{"formula": "rhodium silicide (RhSi)", "sg": "Pnma", "case": "unsupported Ø 0.47 nm nanowire with [010] axial orientation, made, 4-atom Rh2Si2 repeat unit", "xc": "r2SCAN", "remark": "not checked against measurements", "energy per atom relative to the bulk crystal at 0 K [eV atom⁻¹]": 1.514, "excess energy normalized by the nominal surface area at 0 K [J/m2]": 2.11}
{"formula": "iridium (Ir)", "sg": "Fm-3m", "case": "unsupported (100) film with a thickness of 3.08 nm, made, 16-atomic-layer-thick film", "xc": "RPBE on rescaled r2SCAN geometries", "remark": "not checked against measurements", "energy per atom relative to the bulk crystal at 0 K [eV atom⁻¹]": 0.155, "excess energy normalized by the nominal surface area at 0 K [J/m2]": 2.62}
{"formula": "osmium (Os)", "sg": "P63/mmc", "case": "unsupported (0001) film with a thickness of 0.43 nm, made, 2-atomic-layer-thick film", "xc": "RPBE on rescaled r2SCAN geometries", "remark": "not checked against measurements", "energy per atom relative to the bulk crystal at 0 K [eV atom⁻¹]": 1.075, "excess energy normalized by the nominal surface area at 0 K [J/m2]": 2.60}
{"formula": "titanium disilicide (TiSi2)", "sg": "Fddd", "case": "unsupported (010) film with a thickness of 0.62 nm, made, a < b < c setting, 9 atomic planes, Si-terminated top and bottom, as-cut spacing of 0.72 Å to the next Ti plane", "xc": "RPBE on rescaled r2SCAN geometries", "remark": "not checked against measurements", "energy per atom relative to the bulk crystal at 0 K [eV atom⁻¹]": 0.474, "excess energy normalized by the nominal surface area at 0 K [J/m2]": 1.64}
{"formula": "tungsten carbide (WC)", "sg": "P-6m2", "case": "unsupported Ø 1.19 nm nanowire with [10-10] axial orientation, made, 54-atom W27C27 repeat unit", "xc": "RPBE on rescaled r2SCAN geometries", "remark": "not checked against measurements", "energy per atom relative to the bulk crystal at 0 K [eV atom⁻¹]": 0.865, "excess energy normalized by the nominal surface area at 0 K [J/m2]": 3.90}
{"formula": "molybdenum disilicide (MoSi2)", "sg": "I4/mmm", "case": "unsupported (110) film with a thickness of 1.81 nm, made, 8-atomic-layer-thick film", "xc": "PBEsol on rescaled r2SCAN geometries", "remark": "not checked against measurements", "energy per atom relative to the bulk crystal at 0 K [eV atom⁻¹]": 0.225, "excess energy normalized by the nominal surface area at 0 K [J/m2]": 2.45}
{"formula": "tantalum nitride (TaN)", "sg": "P-6m2", "case": "unsupported Ø 0.92 nm nanowire with [2-1-10] axial orientation, made, 18-atom Ta9N9 repeat unit", "xc": "RPBE on rescaled r2SCAN geometries", "remark": "not checked against measurements", "energy per atom relative to the bulk crystal at 0 K [eV atom⁻¹]": 0.835, "excess energy normalized by the nominal surface area at 0 K [J/m2]": 2.80}
{"formula": "tungsten (W)", "sg": "Im-3m", "case": "unsupported Ø 0.94 nm nanowire with [111] axial orientation, made, 12 atoms per unit cell", "xc": "PBEsol on rescaled r2SCAN geometries", "remark": "not checked against measurements", "energy per atom relative to the bulk crystal at 0 K [eV atom⁻¹]": 1.632, "excess energy normalized by the nominal surface area at 0 K [J/m2]": 3.90}
{"formula": "cobalt monosilicide (CoSi)", "sg": "P213", "case": "unsupported Ø 0.55 nm nanowire with [110] axial orientation, made, 14-atom Co7Si7 repeat unit", "xc": "RPBE on rescaled r2SCAN geometries", "remark": "not checked against measurements; partly reconstructed from the ideal cut", "energy per atom relative to the bulk crystal at 0 K [eV atom⁻¹]": 1.088, "excess energy normalized by the nominal surface area at 0 K [J/m2]": 2.21}
{"formula": "NiAl", "sg": "Pm-3m", "case": "free-standing 2.23 nm thick (110) film, 11 atomic layers", "xc": "PBEsol on rescaled r2SCAN geometries", "remark": "not checked against measurements", "energy per atom relative to the bulk crystal at 0 K [eV atom⁻¹]": 0.119, "excess energy normalized by the nominal surface area at 0 K [J/m2]": 1.81}
{"formula": "niobium disilicide (NbSi2)", "sg": "P6222", "case": "unsupported Ø 0.84 nm nanowire with [2-1-10] axial orientation, made, 18-atom Nb6Si12 repeat unit", "xc": "r2SCAN", "remark": "not checked against measurements; partly reconstructed from the ideal cut", "energy per atom relative to the bulk crystal at 0 K [eV atom⁻¹]": 0.869, "excess energy normalized by the nominal surface area at 0 K [J/m2]": 1.99}
{"formula": "molybdenum (Mo)", "sg": "Im-3m", "case": "unsupported (100) film with a thickness of 1.73 nm, made, 11-atomic-layer-thick film", "xc": "r2SCAN", "remark": "not checked against measurements", "energy per atom relative to the bulk crystal at 0 K [eV atom⁻¹]": 0.395, "excess energy normalized by the nominal surface area at 0 K [J/m2]": 3.50}
{"formula": "palladium silicide (Pd2Si)", "sg": "P-62m", "case": "unsupported Ø 0.79 nm nanowire with [0001] axial orientation, made, 12-atom Pd8Si4 repeat unit", "xc": "PBEsol on rescaled r2SCAN geometries", "remark": "not checked against measurements", "energy per atom relative to the bulk crystal at 0 K [eV atom⁻¹]": 0.939, "excess energy normalized by the nominal surface area at 0 K [J/m2]": 2.12}
{"formula": "cobalt (Co)", "sg": "P63/mmc", "case": "unsupported (0001) film with a thickness of 0.99 nm, made, 5-atomic-layer-thick film", "xc": "PBEsol", "remark": "not checked against measurements", "energy per atom relative to the bulk crystal at 0 K [eV atom⁻¹]": 0.331, "excess energy normalized by the nominal surface area at 0 K [J/m2]": 2.54}
{"formula": "cobalt disilicide (CoSi2)", "sg": "Fm-3m", "case": "unsupported (111) film with a thickness of 3.99 nm, made, 39-atomic-layer slab, Si-terminated on both sides, unrelaxed spacing of 0.77 Å to the subsurface Co layer", "xc": "r2SCAN", "remark": "not checked against measurements", "energy per atom relative to the bulk crystal at 0 K [eV atom⁻¹]": 0.066, "excess energy normalized by the nominal surface area at 0 K [J/m2]": 1.70}
{"formula": "PtSi", "sg": "Pnma", "case": "free-standing 0.86 nm diameter [010] nanowire, 14 atoms per repeat, as Pt7Si7", "xc": "r2SCAN", "remark": "not checked against measurements; partly reconstructed from the ideal cut", "energy per atom relative to the bulk crystal at 0 K [eV atom⁻¹]": 0.732, "excess energy normalized by the nominal surface area at 0 K [J/m2]": 1.67}
{"formula": "trimolybdenum silicide (Mo3Si)", "sg": "Pm-3n", "case": "unsupported (100) film with a thickness of 0.67 nm, made, 5 atomic layers thick, with two Mo/Si-terminated surfaces", "xc": "PBEsol on rescaled r2SCAN geometries", "remark": "not checked against measurements", "excess energy with respect to bulk at 0 K with diamond-cubic silicon as the reference for surplus atoms [eV atom⁻¹]": 0.701, "nominal-area surface energy γ (0 K, excess atoms at the chemical potential of bulk Si in the diamond structure) [J/m2]": 2.62}
{"formula": "rhodium (Rh)", "sg": "Fm-3m", "case": "unsupported (100) film with a thickness of 0.38 nm, made, 2-atomic-layer-thick film", "xc": "PBEsol on rescaled r2SCAN geometries", "remark": "not checked against measurements", "energy per atom relative to the bulk crystal at 0 K [eV atom⁻¹]": 1.262, "excess energy normalized by the nominal surface area at 0 K [J/m2]": 2.83}
{"formula": "CoAl", "sg": "Pm-3m", "case": "free-standing 0.4 nm thick (110) film, 2 atomic layers", "xc": "r2SCAN on rescaled PBEsol geometries", "remark": "not checked against measurements", "energy per atom relative to the bulk crystal at 0 K [eV atom⁻¹]": 0.833, "excess energy normalized by the nominal surface area at 0 K [J/m2]": 2.37}
{"formula": "dimolybdenum nitride (Mo2N)", "sg": "I41/amd", "case": "unsupported (101) film with a thickness of 0.75 nm, made, 12 atomic planes, both surfaces truncated at the Mo plane 0.94 Å above the next Mo/N plane", "xc": "RPBE on rescaled r2SCAN geometries", "remark": "not checked against measurements", "energy per atom relative to the bulk crystal at 0 K [eV atom⁻¹]": 0.501, "excess energy normalized by the nominal surface area at 0 K [J/m2]": 2.48}
{"formula": "copper (Cu)", "sg": "Fm-3m", "case": "unsupported Ø 1.02 nm nanowire with [110] axial orientation, made, 18 atoms per unit cell", "xc": "r2SCAN", "remark": "not checked against measurements", "energy per atom relative to the bulk crystal at 0 K [eV atom⁻¹]": 0.501, "excess energy normalized by the nominal surface area at 0 K [J/m2]": 1.79}
{"formula": "titanium aluminide (TiAl)", "sg": "P4/mmm", "case": "unsupported Ø 0.95 nm nanowire with [001] axial orientation, made, indices of the four-atom cell, 18 atoms per repeat, as Al9Ti9", "xc": "r2SCAN", "remark": "not checked against measurements; magnetic here, unlike the bulk, perhaps spuriously", "energy per atom relative to the bulk crystal at 0 K [eV atom⁻¹]": 0.865, "excess energy normalized by the nominal surface area at 0 K [J/m2]": 2.05}
{"formula": "MoP", "sg": "P-6m2", "case": "free-standing 0.56 nm thick (10-10) film, 4 atomic layers, unlike faces with the top one P-terminated", "xc": "r2SCAN", "remark": "not checked against measurements", "energy per atom relative to the bulk crystal at 0 K [eV atom⁻¹]": 0.715, "excess energy normalized by the nominal surface area at 0 K [J/m2]": 2.23}
{"formula": "titanium monosilicide (TiSi)", "sg": "Pnma", "case": "unsupported Ø 0.56 nm nanowire with [010] axial orientation, made, 6-atom Ti3Si3 repeat unit", "xc": "r2SCAN", "remark": "not checked against measurements; magnetic here, unlike the bulk, perhaps spuriously", "energy per atom relative to the bulk crystal at 0 K [eV atom⁻¹]": 1.505, "excess energy normalized by the nominal surface area at 0 K [J/m2]": 2.27}